Simulation summary

formula	space group	system	method	anharmonicity σ, without zero-point motion, at 300 K by SCPH in a learned potential
hexagonal BaSn3O4	P-62c	temperature: 300	PET-MAD, anharmonic (SCPH), on a structure that the potential relaxed and DFT didn't	0.22
triclinic Y3CuO6	P-1	temperature: 300	PET-OMAD, anharmonic (SCPH), on a structure that the potential relaxed and DFT didn't	0.21
tetragonal La5AgS8	I-4	temperature: 300	PET-MAD, anharmonic (SCPH), on a structure that the potential relaxed and DFT didn't	0.29